Simulation summary

Sr17Cu18AuP18 (strontium copper gold phosphide) in C2 was studied in r²SCAN, where its E_f equals -0.90 eV atom⁻¹. Mn16O31Se in Cm was studied in HSE06, where its E_f equals -1.51 eV atom⁻¹. Co4GaGe3 (cobalt gallium germanide) in R3 was studied in r²SCAN, where its E_f equals -0.09 eV atom⁻¹. Within r²SCAN, Sn18Hf36GeP17 in P-3m1 is found to have an E_f of -0.87 eV atom⁻¹. Sr2Sn intermetallic in Pnma was studied in HSE06+D3, where its E_f equals -0.78 eV atom⁻¹. Within r²SCAN+U, MoSi2O6 in C2/c is found to have an E_f of -2.68 eV atom⁻¹. ordered GeSe0.5S0.5 in P21/m was studied in r²SCAN+D4, where its E_f equals -0.25 eV atom⁻¹. Within HSE06, Ba3Bi2O8 (barium bismuth oxide) in R-3m is found to have an E_f of -1.73 eV atom⁻¹. Y4Zn3Al in Pmmm was studied in r²SCAN, where its E_f equals -0.40 eV atom⁻¹. Hf8C3N2 in C2/m was studied in r²SCAN, where its E_f equals -1.16 eV atom⁻¹. Within r²SCAN, Ti5CN4 in R-3m is found to have an E_f of -1.76 eV atom⁻¹. Within r²SCAN, Pr24Mg7Ga intermetallic in P4/mmm (no spin) is found to have an E_f of -0.05 eV atom⁻¹. PaCu2Ga2 intermetallic in P4/nmm was studied in r²SCAN-L, where its E_f equals -0.29 eV atom⁻¹. Ti2MoB6 (titanium molybdenum boride) in P6/mmm was studied in r²SCAN, where its E_f equals -0.86 eV atom⁻¹. Cs2WSe4 (cesium tungsten selenide) in Pnma was studied in r²SCAN+rVV10, where its E_f equals -1.04 eV atom⁻¹. Within r²SCAN, Fe3Ni6Zn intermetallic in P21/m is found to have an E_f of -0.11 eV atom⁻¹. Within r²SCAN+rVV10, InAsTe3 in R3m is found to have an E_f of -0.17 eV atom⁻¹. VNi27Si26 (vanadium nickel silicide) in Pm-3m (no spin) was studied in r²SCAN, where its E_f equals -0.26 eV atom⁻¹. Within r²SCAN+rVV10, CsYI4 (cesium yttrium iodide) in C2/c is found to have an E_f of -1.64 eV atom⁻¹. C2H2N6 in P21/c was studied in r²SCAN+rVV10, where its E_f equals 0.25 eV atom⁻¹. HfTaV4 in F-43m was studied in r²SCAN, where its E_f equals -0.02 eV atom⁻¹. Ta2Cr3Si (tantalum chromium silicide) in P63/mmc was studied in r²SCAN+rVV10, where its E_f equals -0.30 eV atom⁻¹. Within r²SCANh, Cd7Si8SbAs4P12 in P1 is found to have an E_f of -0.19 eV atom⁻¹. PdIn16Nb15O48 (palladium indium niobium oxide) in P1 was studied in r²SCAN+rVV10, where its E_f equals -2.23 eV atom⁻¹.